| formula | case | measured | functional | unit cell dimension a [angstrom] | length of lattice vector c [angstrom] | density ρ [g/cc] | average nearest-neighbour interatomic distance [angstrom] | shortest O–neighbor distance in the first coordination shell [angstrom] | maximum distance from O to its first-shell neighbors [angstrom] |
|---|---|---|---|---|---|---|---|---|---|
| scheelite zirconium germanate | -0.75% equibiaxial strain in (001) | unstrained ZrGeO4 (I41/a): a = 4.866, c = 10.55 Å (X-ray diffraction) | HSE06 | 4.825 | 10.62 | 6.118 | 1.823 | 1.763 | 1.763 |